Simulation summary

Ti$_6$IrPd [Pm$\bar{3}$] | r2SCAN meta-GGA (remark: metallic, and in good metals electrons carry most of the heat) | bulk-to-shear modulus ratio 3.16 | speed of sound (longitudinal) 5.43 km s⁻¹ | transverse elastic wave velocity v$_t$ 2.56 km s⁻¹ | average sound velocity 2.88 km s⁻¹ | T$_{Debye}$ 341 K | lower limit of lattice thermal conductivity 0.93 W m-1 K-1
CaBi$_4$Cu$_3$O$_{12}$ [Im$\bar{3}$] | r2SCAN+U | mean atoms-in-molecules (AIM) basin volume for Ca 13.2 Å3 | mean atoms-in-molecules (AIM) basin volume for Bi 14.7 Å3 | mean atoms-in-molecules (AIM) basin volume for Cu 11.3 Å3 | mean atoms-in-molecules (AIM) basin volume for O 13.2 Å3